Calculated properties

compound	space group	theory	formation energy [eV/atom]
full-Heusler Fe2NbAl	-	DFT-r2SCAN	-0.22
rhombohedral DyAg3Te3	R-3	r2SCAN+rVV10	-0.64